Computed values

r2SCANh predicts that ordered Sn0.6Si0.3Ge0.1 (R3m) has a computed smallest valence-to-conduction band gap at the same k-point of 0.260 eV. DFT-PBEsol gives Rb2NaInI4 (P2/m) (-0.75% biaxial strain in the (100) plane) a computed smallest valence-to-conduction band gap at the same k-point of 2.695 eV. hybrid DFT (HSE06) predicts that SnZnPb2Se4 (R-3m) (lattice parameters set to Pb2CdSnSe4 values) has a computed smallest valence-to-conduction band gap at the same k-point of 0.449 eV. TASK gives TiAg3F7 (R3m) (-1% axial strain in the [11-20] direction) a computed smallest valence-to-conduction band gap at the same k-point of 2.867 eV. PBE0 gives GaB2NAs2 (P3m1) (P = 6 GPa) a computed smallest valence-to-conduction band gap at the same k-point of 1.720 eV. hybrid DFT (HSE06) predicts that SrCO3 (C2/m) (on the lattice of BaCO3) has a computed smallest valence-to-conduction band gap at the same k-point of 5.482 eV. evGW@r2SCAN predicts that LaSrNaBr6 (P3) has a computed smallest valence-to-conduction band gap at the same k-point of 7.078 eV. mBJ gives CuNa2AsS4 (I-42m) a computed smallest valence-to-conduction band gap at the same k-point of 1.438 eV. hybrid DFT (HSE06) predicts that Tl2S (P-3m1) (on the lattice of Tl2Se) has a computed smallest valence-to-conduction band gap at the same k-point of 0.740 eV. Experiment gives unstrained Tl2S (R-3) a band gap of 1.2 eV. hybrid DFT (HSE06) gives AuBa2P (R3m) a computed smallest valence-to-conduction band gap at the same k-point of 1.285 eV. HSE12s+SOC gives Sb2AsS2 (C2/m) a computed smallest valence-to-conduction band gap at the same k-point of 0.702 eV. DFT (r2SCAN) predicts that Na2CsAs (Fm-3m) has a computed smallest valence-to-conduction band gap at the same k-point of 1.228 eV. DFT (r2SCAN) predicts that HgCd5S2Te4 (P3m1) has a computed smallest valence-to-conduction band gap at the same k-point of 0.362 eV. DD-RSH-CAM gives PbCdSn2Se4 (C2/m) a computed smallest valence-to-conduction band gap at the same k-point of 0.809 eV. DFT-PBEsol predicts that Al2WO6 (P-31m) (at 5 GPa) has a computed smallest valence-to-conduction band gap at the same k-point of 2.923 eV. M05 gives 1T-hafnium disulfide (+3.6% [1-100] uniaxial strain, lateral dimensions fixed) a computed smallest valence-to-conduction band gap at the same k-point of 3.583 eV.